Simulation summary

When Hf2W2C3 in R-3m is calculated with DFT (PBE), the DOS near EF (about ±0.4 eV) is 0.453 states/eV per atom.